At the transition-state theory on rev-vdW-DF2//r²SCAN+rVV10 (no better than guessing on published processes) level, the initial uptake of (cyclopentadienyl)trimethoxohafnium after the inhibitor (dimethylamino)trimethylsilane (100 Pa; a full layer wherever it stays) on clean W(110) vs. a-Si3N4, σ(NH2) = 4.3 nm⁻², σ(NH) = 4.3 nm⁻² (under 10 Pa of precursor) (remark: this method missed its lab check on sticking probabilities; first steps on ideal surfaces, not a film's selectivity; one patch of a glass that a learned potential made; the slab has a lower form; this approach missed its lab check on selectivity; uptake on W(110) is rough) shows a log10 of the relative uptake rate on W(110) versus Si3N4 at 150 °C of -9.9, a log10 of the relative uptake rate on W(110) versus Si3N4 at 250 °C of -8.6 and a log10 of the relative uptake rate on W(110) versus Si3N4 at 350 °C of -7.6.